Formula & Case & Functional & Remark & Result \\
\hline
O_i point defect near the interface of a-HfO$_{2}$ on a-InGa$_{3}$Zn$_{2}$O$_{8}$ & 0.0 Å into the amorphous HfO2 from interface 2, bonded to 2 O at charge +2, bonded to 2 Hf + 1 In + 1 Zn at charge -2, Fermi level at the VBM of amorphous InGa3Zn2O8, against O2 molecules & DFT (r2SCAN) & one site in one model; the defect moves or rebonds away from this site; not checked against measurements & ΔH$_{f}$ (q = 0) 0.44 eV \\
SiI$_{2}$N(CH$_{3}$)$_{2}$ adsorbed on a Si-terminated ZrSi$_{2}$(021) slab (axes c < a < b) & - & rev-vdW-DF2 & this method missed its lab check; some starts fell apart, so it may be short-lived & formation energy relative to CH$_{4}$(g), NH$_{3}$(g), SiH$_{4}$(g), HI(g) and H$_{2}$(g) -1.61 eV \\
near-interface H interstitial in the o-HfO$_{2}$(100)/a-Al$_{2}$O$_{3}$ stack & 3.6 Å into the amorphous Al2O3 from interface 1, bonded to 1 O at charge +1, bonded to 2 Al at charge -1, Fermi level at the VBM of orthorhombic HfO2, against H2 molecules & hybrid DFT (HSE06) & one site in one model; includes a wider rearrangement of the stack; not checked against measurements & ΔH$_{f}$ (q = +1) -3.10 eV \\
Rh(acac)2 on Rh(100) & acac: acetylacetonate & optB88-vdW//rev-vdW-DF2 & the same calculation in rev-vdW-DF2 missed its lab check & E$_{f}$ (vs. Rh(s), CH$_{4}$(g), H$_{2}$O(g), H$_{2}$(g)) 7.99 eV \\
CH$_{3}$CH$_{2}$O(ads) on Ir(111) with an initial acetylacetonate coverage of 3.1 per nm² & 1.61 nm² cell, acac: acetylacetonate & RPBE//rev-vdW-DF2 & the same calculation in rev-vdW-DF2 missed its lab check on clean surfaces; the layer has a lower arrangement that the search missed; the search may have missed a lower arrangement of the layer & formation energy referenced to gas-phase CH$_{4}$, H$_{2}$O and H$_{2}$ 3.74 eV \\
N vacancy near the interface of SiO2 on Si3N4 (model 2) & in a-Si$_{3}$N$_{4}$ 4.9 Å from interface 2, at a site bound to 3 Si, Fermi energy at the a-Si$_{3}$N$_{4}$ valence-band edge, against the isolated N$_{2}$ molecule & hybrid DFT (HSE06) & one site in one model; not converged with the cell's size; not checked against measurements & ΔH$_{f}$ (q = 0) 3.80 eV; ΔH$_{f}$ (q = -2) 10.01 eV; ΔH$_{f}$ (q = -3) 13.16 eV \\
oxygen vacancy near the a-La$_{2}$O$_{3}$/a-HfO$_{2}$ interface & at a depth of 1.2 Å in amorphous La$_{2}$O$_{3}$ from interface 1, with 1 Hf and 3 La nearest neighbors, E$_{F}$ = E$_{VBM}$ of a-La$_{2}$O$_{3}$, relative to molecular O$_{2}$ & HISS & one site in one model; not checked against measurements & ΔH$_{f}$ (q = +1) 2.74 eV; ΔH$_{f}$ (q = 0) 6.86 eV; ΔH$_{f}$ (q = -1) 11.75 eV; ΔH$_{f}$ (q = -2) 16.93 eV \\
interstitial H near the interface of amorphous HfO2 on monolayer MoS2 & 0.5 Å into the amorphous HfO2 from interface 2, bonded to 1 O at charge +1, bonded to 1 Hf at charge -1, Fermi level at the VBM of monolayer MoS2, against H2 molecules & HISS & one site in one model; not checked against measurements & ΔH$_{f}$ (q = +1) -2.99 eV; ΔH$_{f}$ (q = -1) 3.68 eV \\
CH$_{2}$ adsorbed on the ZrAl$_{3}$(110) surface, D0₂₃ structure, Al-terminated & - & optB88-vdW//rev-vdW-DF2 & the same calculation in rev-vdW-DF2 missed its lab check & E$_{form}$ using CH$_{4}$ gas and H$_{2}$ gas as references 0.31 eV \\
CH on δ-Ni$_{2}$Si(100) in the b < a < c setting, Ni-terminated, precovered with Si (13.4 nm⁻²) & periodic surface cell of 1.05 square nanometres & r²SCAN+rVV10//rev-vdW-DF2 & the same calculation in rev-vdW-DF2 missed its lab check on clean surfaces & E$_{form}$ using CH$_{4}$ gas and H$_{2}$ gas as references 0.66 eV; coverage-induced change in adsorption energy from the clean surface (positive if weaker) -0.95 eV \\
Al(CH$_{3}$)Cl(ads) on Ni$_{2}$Al$_{3}$(10-11) with Al termination & - & RPBE//rev-vdW-DF2 & the same calculation in rev-vdW-DF2 missed its lab check & E$_{f}$ (vs. Al(s), CH$_{4}$(g), HCl(g), H$_{2}$(g)) -1.14 eV \\
CF$_{2}$/Pt(111) adsorption system & - & rev-vdW-DF2 & this method missed its lab check & formation energy referenced to gas-phase HF, CH$_{4}$ and H$_{2}$ 1.89 eV \\
Hf on In's site near the interface of amorphous HfO2 on amorphous In3GaZn2O8 & 3.1 Å into the amorphous In3GaZn2O8 from interface 1, at a site bonded to 5 O, Fermi level at the VBM of amorphous In3GaZn2O8, against hcp Hf and tetragonal In & DFT (r2SCAN) & one site in one model; not checked against measurements & ΔH$_{f}$ (q = +1) -6.37 eV \\
interstitial Ga near the interface of amorphous Al2O3 on amorphous InGaZn4O7 & 4.6 Å into the amorphous Al2O3 from interface 2, bonded to 4 O at charge +3, bonded to 1 O at charge +1, Fermi level at the VBM of amorphous InGaZn4O7, against α-Ga & hybrid DFT (HSE06) & one site in one model; a hybrid's energy for a metal is a doubtful reference; not checked against measurements & ΔH$_{f}$ (q = +2) -3.44 eV; ΔH$_{f}$ (q = +1) -1.02 eV \\
O interstitial in amorphous In-Ga-O (In:Ga = 1:1) & site hosting a peroxo group at defect charge 0, one O neighboring Ga at 1.90 Å and In at 2.18 and 2.53 Å, its partner In at 2.13 and 2.43 Å, Fermi level at the bottom of the conduction band, with respect to 1/2 O$_{2}$ & hybrid DFT (HSE06) & a learned potential made the glass; not checked against measurements, and a related check on crystals missed; one site in one model & charged-state formation energy (q = -2) -1.13 eV \\
oxygen vacancy (V_O) close to the interface of gallium-terminated GaAs(001) with Al$_{2}$O$_{3}$ & 0.1 Å into the amorphous Al2O3 from interface 2, the lower cation-terminated (001) face of GaAs against Al2O3, at a site bonded to 1 Al + 2 Ga, Fermi level at the VBM of GaAs, against O2 molecules & DFT (r2SCAN) & one site in one model; a lower structure may be missing; not checked against measurements & ΔH$_{f}$ (q = +2) 4.34 eV \\
Al-site In near the a-Al$_{2}$O$_{3}$/a-InGaZnO$_{4}$ interface & 4.5 Å into the amorphous Al2O3 from interface 2, at a site bonded to 5 O, Fermi level at the VBM of amorphous InGaZnO4, against tetragonal In and fcc Al & HISS & one site in one model; not converged with the cell's size; a hybrid's energy for a metal is a doubtful reference; not checked against measurements & ΔH$_{f}$ (q = 0) 4.22 eV \\
CH$_{2}$C* on Al/Cu-terminated η2-CuAl(001), Miller indices in the b < c < a setting & - & RPBE//rev-vdW-DF2 & the same calculation in rev-vdW-DF2 missed its lab check & E$_{form}$ using CH$_{4}$ gas and H$_{2}$ gas as references 3.27 eV \\
interstitial H near the interface of SiO2 on 4H-SiC(11-20) & 1.8 Å into the amorphous SiO2 from interface 1, bonded to 1 O at charge +1, bonded to 1 O at charge -1, Fermi level at the VBM of 4H-SiC, against H2 molecules & hybrid DFT (HSE06) & one site in one model; the H stays a proton, with its electrons on the stack's own atoms; not checked against measurements & ΔH$_{f}$ (q = 0) -0.49 eV; ΔH$_{f}$ (q = -1) 0.99 eV \\
O_i point defect near the interface of a-HfO$_{2}$ on a-In$_{2}$O$_{3}$ & 2.9 Å into the amorphous In2O3 from interface 2, bonded to 1 Hf + 2 In at charge +1, bonded to 4 In at charge -2, Fermi level at the VBM of amorphous In2O3, against O2 molecules & DFT (r2SCAN) & one site in one model; not converged with the cell's size; not checked against measurements & ΔH$_{f}$ (q = -2) 3.10 eV \\
F on O's site in amorphous InGaZnO4 of low density (4.75 g/cm³) & at an O site originally bonded to Zn at 1.95 Å, Zn at 2.00 Å, Zn at 2.05 Å, In at 2.06 Å, Fermi level at the conduction band minimum, against ½F2 and ½O2 & DD-PBE0 & a learned potential made the glass; not checked against measurements; one site in one model & charged-state formation energy (q = +1) -0.57 eV \\
hydrogen atom adsorbed on Al/Ni-terminated NiAl (110) at a N(CH$_{3}$)$_{2}$ precoverage of 4.3 per nm² & periodic surface cell of 0.94 square nanometres & rev-vdW-DF2 & this method missed its lab check on clean surfaces & formation energy relative to H$_{2}$(g) -0.41 eV; coverage-induced change in adsorption energy from the clean surface (positive if weaker) -0.10 eV \\
near-interface V_Si in a SiO$_{2}$/Si$_{0.75}$Ge$_{0.25}$(110) stack (Si$_{0.75}$Ge$_{0.25}$ strained to Si) & 2.9 Å into Si$_{0.75}$Ge$_{0.25}$ from interface 1, site bonded to 2 Ge + 2 Si, E$_{F}$ at the Si$_{0.75}$Ge$_{0.25}$ VBM, against Si & DFT (r2SCAN) & one site in one model; not checked against measurements & ΔH$_{f}$ (q = -2) 3.83 eV \\
N_O in amorphous Ga-Zn oxide (Ga:Zn = 5:1) & site-averaged, Fermi level at the conduction band minimum (n-type limit), ½N$_{2}$ and ½O$_{2}$ references & DFT (r2SCAN) & a learned potential made the glass; not checked against measurements, and a related check on crystals missed; a single hole may be bound too weakly & charged-state formation energy (q = 0) 4.56 eV \\
Al vacancy near the interface of Al$_{0.25}$Ga$_{0.75}$N strained in-plane to the GaN(0001) lattice & 6.1 Å into the Al0.25Ga0.75N from interface 2, the N face, (000-1), of GaN against Al0.25Ga0.75N, at a site bonded to 4 N, Fermi level at the VBM of GaN, against fcc Al & DFT (r2SCAN) & one site in one model; a broken-symmetry spin state; not checked against measurements & ΔH$_{f}$ (q = +1) 9.39 eV \\
Cl interstitial in amorphous Ga-Zn-O (Ga:Zn = 1:5) & site where the -1 charge state is a chloride anion, Cl coordinated to three Zn atoms at 2.38, 2.41 and 2.67 Å, E$_{F}$ at the conduction band edge, with respect to 1/2 Cl$_{2}$ & hybrid DFT (HSE06) & a learned potential made the glass; not checked against measurements; one site in one model; includes a lasting rearrangement of the glass & charged-state formation energy (q = -1) -1.87 eV \\
O vacancy near the interface in Al$_{2}$O$_{3}$/SiO$_{2}$/Si(001) & 2.2 Å into the amorphous SiO2 from interface 3, the second interface of SiO2 with Al2O3, at a site bonded to 1 Al + 1 Si, Fermi level at the VBM of Si, against O2 molecules & DFT (r2SCAN) & one site in one model; not checked against measurements & ΔH$_{f}$ (q = +1) 6.97 eV; ΔH$_{f}$ (q = 0) 5.49 eV \\
oxygen atom adsorbed on Al/Co-terminated CoAl (110) at a CO precoverage of 6.6 per nm² & periodic surface cell of 0.91 square nanometres & RPBE//rev-vdW-DF2 & the same calculation in rev-vdW-DF2 missed its lab check on clean surfaces & E$_{form}$ using H$_{2}$O gas and H$_{2}$ gas as references -0.63 eV; coverage-induced change in adsorption energy from the clean surface (positive if weaker) -0.32 eV \\
SiF$_{3}$* on Si-terminated tetragonal WSi$_{2}$(112) with F* preadsorbed at 9.6 nm⁻² & periodic surface cell of 1.24 square nanometres & RPBE//rev-vdW-DF2 & the same calculation in rev-vdW-DF2 missed its lab check on clean surfaces; the surface itself rearranges; the layer rearranges into a higher form than its reference, and a lower one may exist; an adsorbed state may be short-lived; may include a further rebuilding of the surface & formation energy referenced to gas-phase HF, SiH$_{4}$ and H$_{2}$ -2.63 eV; coverage-induced change in adsorption energy from the clean surface (positive if weaker) 1.35 eV \\
substitutional H on an O site in amorphous indium niobium oxide (In/Nb = 5/1) & site-averaged, Fermi level at the conduction band minimum (n-type limit), ½O$_{2}$ and ½H$_{2}$ references & HISS & a learned potential made the glass; not checked against measurements; single trapped electrons weren't searched, and may be lower in hybrids; some of its traps are shallow in r2SCAN, and may ionise in a larger cell & charged-state formation energy (q = -1) 4.59 eV \\
O vacancy near the interface of amorphous Al$_{2}$O$_{3}$ on monolayer MoS$_{2}$ & within amorphous Al$_{2}$O$_{3}$ at 3.7 Å from interface 1, bonded neighbors of site: 3 Al, E$_{F}$ − E$_{V}$(monolayer MoS$_{2}$) = 0, vs. molecular O$_{2}$ & r²SCAN+rVV10 & one site in one model; includes a wider rearrangement of the stack; the defect moves or rebonds away from this site; not converged with the cell's size; a lower structure may be missing; not checked against measurements & ΔH$_{f}$ (q = +2) 1.30 eV \\
F interstitial in amorphous In-Ga-Zn-O (In:Ga:Zn = 1:1:2) & site where it relaxes to a fluoride ion in the -1 charge state, F coordinated to Zn (2.01 Å) and In (2.15 Å), Fermi level at the CBM, relative to ½F$_{2}$ & HISS & a learned potential made the glass; not checked against measurements; one site in one model; includes a lasting rearrangement of the glass & charged-state formation energy (q = -1) -4.22 eV \\